ordered Sn₀.₅Si₀.₅O₂ (No. 4), at the lattice parameters of GeSiO₄ | optB86b-vdW | CBM effective mass 0.51 m_e
SiZr₂TiO₈ (No. 82) | SevenNet-0 (machine-learned potential) | mean atomic volume 10.6 Å^3/atom